Computed values

formula; system; theory; remark; result
amorphous SiO2 surface bearing 4.1 OH groups per nm²; "reaction O-H* + O-Mo(NtBu)2(NMe2)* → (O)2Mo(NtBu)2* + HNMe2 (later ligand exchange; following O-H* + Mo(NtBu)2(NMe2)2 → O-Mo(NtBu)2(NMe2)* + HNMe2; the grafted Mo is bonded to one O of the surface), A = 1.45 nm² per surface cell"; ωB97M-V//r2SCAN+rVV10; "r2SCAN+rVV10 missed its lab check on barriers; may be largely strain; one patch of a glass that a learned potential made"; "ΔE‡ 0.60 eV; barrier for the back reaction of the adsorbed products 0.71 eV; Ea,overall incl. desorption (largest energy increase from any state to a later one) 0.77 eV"
Si0.5Ge0.5(100)-(2×1) surface, each dimer atom capped by one H; etch step (*Si)2(*SiH)GeH + H2O(g) → (*Si)2GeH(OH) + *SiH2 (H2O breaking the Ge-Si dimer bond), Ge site with initial d(Ge–H) = 1.54 Å and d(Ge–Si) = 2.40, 2.41, 2.44 Å, 1.22 nm² supercell; ωB97M-V//r2SCAN+rVV10; "r2SCAN+rVV10 missed its lab check on barriers; one random arrangement of the alloy"; "energy barrier from the adsorbed state 1.76 eV; saddle-point energy relative to the separated reactants 1.49 eV; reverse reaction barrier 1.54 eV; overall activation energy, taken as the largest climb from any state to a later one 1.76 eV"
H-covered Si(111) with one adatom bound to each topmost Si; etch step (*Si)GeH2(OH) → *SiH + GeH(OH)(g) (GeH(OH) leaving), simulation cell of 1.15 nm²; r2SCAN+rVV10; this method missed its lab check on barriers; "E_act 1.47 eV; transition-state energy relative to the adsorbed products 0.37 eV; effective activation energy Ea,eff (largest rise from any state to any subsequent state, desorption included) 1.49 eV"
a-Si3N4 with an areal density of 4.3 per nm² for NH2 and 4.3 per nm² for NH; reaction N-H* + Hf(OtBu)4 → N-Hf(OtBu)3* + tBuOH (Hf(OtBu)4 = tetrakis(tert-butoxo)hafnium), A = 2.33 nm² per cell; ωB97M-V//r2SCAN+rVV10; "r2SCAN+rVV10 missed its lab check on barriers; its edge-sharing tetrahedra may be unusually reactive; one patch of a glass that a learned potential made; the slab has a lower form"; "reaction barrier from the adsorbed state 0.63 eV; ΔE‡ relative to the separated reactants -1.07 eV"
hydroxylated monoclinic HfO2(001), with 7.6 bridging OH per nm²; "reaction O-H* + (O)2Hf(NMe2)2* → (O)3Hf(NMe2)* + HNMe2 (later ligand exchange; following O-H* + Hf(NMe2)4 → O-Hf(NMe2)3* + HNMe2 and then O-H* + O-Hf(NMe2)3* → (O)2Hf(NMe2)2* + HNMe2; the grafted Hf is bonded to three O of the surface), 1.06 nm² cell"; r2SCAN+rVV10; "this method missed its lab check on barriers; may be largely strain"; "ΔE‡ 0.80 eV; barrier for the back reaction of the adsorbed products 1.15 eV; Ea,overall incl. desorption (largest energy increase from any state to a later one) 1.21 eV"
bare (110) face of tungsten; "reaction Mo(CO)6 → Mo(CO)6* (between the inhibitors) at a full inhibitor layer of 2,2,6,6-tetramethyl-3,5-heptanedione (enol) (bound by Hthd → C11H19O2* + ½ H2; 1.3 per nm²), A = 1.48 nm² per cell"; r2SCAN+rVV10; "not checked against measurements; its electronic state is in doubt; the top may be a constrained point on the way into the layer"; reaction barrier from the adsorbed state 1.08 eV